Calculated properties

According to GW (G0W0@PBE), rhombohedral InAlPAs (R3m) has a calculated bandgap of 1.99 eV.
At the DFT-PBEsol level, tetragonal Pb3ZrTi2O9 (P4mm) (-1.5% isotropic strain within the (001) plane) shows a me* of 0.81 m_0.
At the DFT-PBEsol level, tetragonal SrCdF4 (P4/mmm) shows an atomic volume of 14.4 Å3/atom.
At the DFT-r2SCAN level, orthorhombic RuCo2NiSi8 (Pmmm) (-0.75% isotropic strain within the (001) plane) shows a density of states within about 0.4 eV of the Fermi energy of 0.319 states/eV per atom and an average of the two in-plane principal stresses (tension taken as positive) of -2.233 GPa.
According to DFT-PBE, monoclinic Mg2Cd2Se3Te (Cm) (under biaxial strain of +2.4% in the (001) plane, other dimensions fixed) has a mean nearest-neighbour (NN) spacing of 2.689 Å, a shortest Mg nearest-neighbour distance of 2.641 Å and a d_max from Mg to its first coordination shell of 2.858 Å.
At the DFT-PBE level, cubic ZrCo2 (Fd-3m) (remark: without LO-TO splitting) shows an ω_max(Γ) of 295 cm-1.
At the CHGNet 0.3.0 (machine-learned potential) level, rhombohedral Mn3SO6 (R-3) (remark: not the ground state; without LO-TO splitting) shows an ω_max(Γ) of 773 cm-1.
At the rSCAN level, a sheet of WSe2 shows an electron affinity of 3.73 eV.
At the GFN1-xTB (tight binding) level, monoclinic W4Se7Te (Cm) (+1.6% [010] uniaxial strain) shows an atomic volume of 19.1 Å3/atom.
According to DFT (LDA), trigonal MgGeSe2 (P3m1) has a calculated bandgap of 0.00 eV.
According to DFT-PBEsol, HfZr2TiS8 (Pmm2) (remark: doubtful) has a density of states within about 0.4 eV of the Fermi energy of 0.369 states/eV per atom and a DOS spin polarization near EF of 21.93 %.
At the GW (G0W0@PBE) level, half-Heusler TiPtGe (F-43m) (+1.6% [001] uniaxial strain) shows a calculated bandgap of 1.18 eV.
At the PET-OMAD-S (machine-learned potential) level, rhombohedral Ru2N (R-3m) shows a formation enthalpy of 0.45 eV atom⁻¹.
At the Tersoff (force field) level, GeSi4 (R3m) (+3% uniaxial strain along [11-20], other dimensions held) shows an energy difference ΔE with respect to the unstrained lattice of 9.799 meV/atom and a tension-positive uniaxial stress of 5.019 GPa.
According to DFT-PBE, tetragonal NaMgAs (P4/nmm) (at 1 GPa) has a calculated bandgap of 0.98 eV.
At the DFT-PBE level, cubic Mn3AlC (Pm-3m) (at 10 GPa) shows a density of states within about 0.2 eV of the Fermi energy of 0.700 states/eV per atom, a DOS spin polarization near EF of -40.57 % and a max. atomic spin moment ms of 1.147 Bohr magnetons. In the lab, Mn3AlC (perovskite type, Pm-3m) at ambient pressure shows an ordered moment of 1.25 μB (for Mn).